Computed values

NH2NH adsorbed on Ru(0001) precovered with 5.9 Cl per nm², 1.02 nm² cell / optB88-vdW//rev-vdW-DF2 (remark: the same calculation in rev-vdW-DF2 missed its lab check on clean surfaces) / energy of formation from NH3(g) and H2(g) 0.40 eV / adsorption energy penalty vs. the clean surface (positive = weaker binding) 0.32 eV
Ru(Me-amd)(CO)2 adsorbed on Al/Ru-terminated RuAl(110), Me-amd: N,N'-dimethylacetamidinate / r2SCAN+rVV10//rev-vdW-DF2 (remark: the same calculation in rev-vdW-DF2 missed its lab check; the slab's lower magnetic state isn't used) / formation energy relative to Ru(s), CH4(g), NH3(g), H2O(g) and H2(g) 6.18 eV
interstitial chlorine in amorphous gallium zinc oxide (Ga:Zn = 1:1), at a site where it rests at charge -1 as a chloride ion, with Cl bonded to Zn at 2.27 Å, Zn at 2.59 Å, Zn at 2.73 Å, Fermi level at the conduction band minimum, against ½Cl2 / HSE06 (relaxed in HSE06) (remark: a learned potential made the glass; not checked against measurements; one site in one model; includes a lasting rearrangement of the glass) / formation energy in charge state -1 -2.14 eV
CH3N adsorbate on Al/Cu-terminated η2-CuAl(001) slab (axes b < c < a) / optB88-vdW//rev-vdW-DF2 (remark: the same calculation in rev-vdW-DF2 missed its lab check) / ΔE_f (vs. CH4(g), NH3(g), H2(g)) 0.37 eV